Computed values

| crystal | case | theory | remark | log10(k_f/s⁻¹) at 200 °C, per site at unit coverages | log10(k_f/s⁻¹) at 300 °C, per site at unit coverages | log10(k_f/s⁻¹) at 400 °C, per site at unit coverages | log10 of the site-normalized backward rate constant in s⁻¹ at unit coverages, 300 °C |
|---|---|---|---|---|---|---|---|
| the reaction Ni(tmeda)Cl2* + Si* → Ni(tmeda)Cl* + SiCl* on Ni/Si-terminated NiSi(111) | tmeda: tetramethylethylenediamine | harmonic transition-state theory on RPBE//rev-vdW-DF2 | the surface itself rearranges; a much lower path may exist; only an estimate, as no saddle converged; further bonds break past the saddle | -2.8 | -0.1 | 1.9 | -12.0 |